Calculated properties

DFT (r2SCAN) gives Pb2CGe [P63mc, hexagonal] a ΔH_f of 0.98 eV/atom. DFT (r2SCAN) predicts that ordered Cd0.5Hg0.5O [P63/mmc, hexagonal] (remark: without LO-TO splitting) has an ω_max(Γ) of 724 1/cm. DFT-PBEsol predicts that ZrGaSe [P4/nmm] has a ΔH_f of -1.02 eV/atom. hybrid DFT (HSE06) predicts that GaAl3In2As4P2 [Cm, monoclinic] (at 4 GPa) has a frequency of the lowest Γ-point optical mode (negative values denote imaginary frequencies) of 36.56 1/cm. DFT-PBEsol predicts that Al3InSb2P2 [P3m1, trigonal] (+1.5% uniaxial strain along [1-100]) has a frequency of the lowest Γ-point optical mode (negative values denote imaginary frequencies) of 38.10 1/cm. DFT (r2SCAN) gives beta-Ge3N4 [P63/m] (at 5 GPa) a relative volume change of -2.372 %. mBEEF predicts that Sc2CSe [P63/mmc] has a mean atomic volume of 16.5 Å^3/atom. DFT-PBEsol gives AlAgTa [I4mm, tetragonal] a density of states N(E) averaged over approximately E_F ± 0.2 eV of 0.495 states/eV per atom, a Fermi velocity averaged over the Fermi surface of 3.987 10⁵ m/s, a VRH shear modulus G of 57.08 GPa, an E_Hill of 152.1 GPa, a second-order elastic constant C11 of 280.8 GPa and a second-order elastic constant C12 of 65.86 GPa. PET-MAD-S 1.6 (machine-learned potential) gives Sn4Cu [Ccce, orthorhombic] (+2% uniaxial strain along [010], other dimensions held) (remark: doubtful; without LO-TO splitting) an ω_max(Γ) of 154 1/cm. DFT (r2SCAN) gives RuCo2Si2 [I4/mmm, tetragonal] (+2% biaxial strain in the (001) plane) a mean atomic volume of 12.3 Å^3/atom. DFT (r2SCAN) predicts that Al3NPAs [P3m1, trigonal] (-1% uniaxial strain along [1-100]) (remark: without LO-TO splitting) has an ω_max(Γ) of 715 1/cm. DFT (r2SCAN) predicts that VNb2HfN4 [P3m1, trigonal] has a ΔH_f of -1.35 eV/atom. PET-OMAD-S (machine-learned potential) gives Pt [Fm-3m] a polycrystalline longitudinal elastic wave velocity v_l of 3.828 km/s, a transverse acoustic velocity v_T in polycrystalline form of 1.355 km/s and a Θ_D (elastic) of 185.9 K. Experiment gives Pt (Fm-3m) a longitudinal speed of sound of 3.96 km/s (polycrystal, 293 K), a transverse speed of sound of 1730 m/s (293 K) and a Debye temperature of 240 K (low-temperature value). hybrid DFT (HSE06) gives Rh2CdHg3 [Cmmm] (+3% uniaxial strain along [010]) a density of states N(E) averaged over approximately E_F ± 0.2 eV of 0.268 states/eV per atom, a ΔE vs. the undeformed cell of 4.594 meV per atom and a uniaxial tensile stress (negative in compression) of 2.693 GPa. DFT (r2SCAN) predicts that GaAl2PBi2 [P3m1, trigonal] has a mean atomic volume of 28.1 Å^3/atom. DFT (LDA) predicts that InAlSi2 [P4/mmm] (remark: without LO-TO splitting) has an ω_max(Γ) of 292 1/cm. DFT (LDA) gives Ga5Sc4Si3 [Cm, monoclinic] a density of states N(E) averaged over approximately E_F ± 0.4 eV of 0.552 states/eV per atom. LAK predicts that Sn2BeMgP2As2 [P1, triclinic] has a mean atomic volume of 24.2 Å^3/atom. DFT (r2SCAN) predicts that ZnMg2O3 [I4/mmm, tetragonal] has a unit-cell parameter a of 2.989 angstrom, a c lattice constant of 12.66 angstrom, a theoretical density of 4.756 g/cc, an average nearest-neighbor distance of 2.101 angstrom, a shortest center-to-vertex distance in the Zn coordination polyhedron of 2.114 angstrom and a distance from zinc to the furthest atom in its first coordination sphere of 2.132 angstrom. DFT (r2SCAN) gives In2IrSr [Cmcm, orthorhombic] a density of states N(E) averaged over approximately E_F ± 0.4 eV of 0.489 states/eV per atom. DFT (r2SCAN) predicts that CaSiTeO6 [P-6c2, hexagonal] (+1.5% uniaxial strain along [0001]) (remark: without LO-TO splitting) has an ω_max(Γ) of 826 1/cm. DFT (r2SCAN) gives Al5Ni2IrRu2 [P4mm, tetragonal] (+1.5% uniaxial strain along [100]) a density of states N(E) averaged over approximately E_F ± 0.2 eV of 0.389 states/eV per atom, a ΔE vs. the undeformed cell of 2.026 meV per atom and a uniaxial tensile stress (negative in compression) of 3.350 GPa. rVV10 gives Al2In2SeTe3 [P3m1, trigonal] a mean atomic volume of 32.8 Å^3/atom. MACE-MPA-0+D3(BJ) (machine-learned potential) predicts that In2Al5As6Sb [R3m] (-2.25% biaxial strain in the (0001) plane) has a ΔE vs. the undeformed cell of 10.66 meV per atom and a mean in-plane normal stress in the tension-positive convention of -3.100 GPa. SevenNet-l3i5 (machine-learned potential) predicts that Zn4Mg3O7 [R3m, rhombohedral] has a ΔH_f of -1.94 eV/atom. r²SCAN+rVV10+SOC predicts that AlRh2Ta [P4/mmm, tetragonal] has a ΔH_f of -0.85 eV/atom. rev-vdW-DF2 predicts that SrRuSi3 [I4mm] has a density of states N(E) averaged over approximately E_F ± 0.2 eV of 0.455 states/eV per atom. DFT-PBEsol gives GaIn2PAs2 [Imm2, orthorhombic] (remark: without LO-TO splitting) an ω_max(Γ) of 320 1/cm. HSE12 predicts that ScIr2Ga [Fm-3m] has a mean atomic volume of 14.8 Å^3/atom. PBEsol+D3 gives AuAgS2 [C2/m, monoclinic] (+2% uniaxial strain along [100]) a density of states N(E) averaged over approximately E_F ± 0.2 eV of 0.121 states/eV per atom. DFT-PBEsol gives V3SnCGe3 [P3m1, trigonal] (on the lattice of SnSi3CGe3) a frequency of the lowest Γ-point optical mode (negative values denote imaginary frequencies) of -45.42 1/cm. DFT-PBEsol gives CuGaC4PN3 [R3m] a ΔH_f of 0.54 eV/atom.